First-principles data

Within ωB97M-V//r2SCAN+rVV10, the reaction [C4H9S]* + HfCl4 → Cl* + [C4H9S]HfCl3 at a full inhibitor layer of butanethiol (bound by BuSH + NH2* → C4H9S* + NH3; 3.8 per nm²), less one molecule per cell, on aminated (001) facet of monoclinic HfO$_2$ with bridge sites occupied by NH$_2$ at 3.8 groups/nm² and OH at 3.8 groups/nm² (1.06 nm² cell) (remark: not checked against measurements; the slab has a lower form) is found to have a reaction energy from the separated reactants to the separated products of 0.67 eV.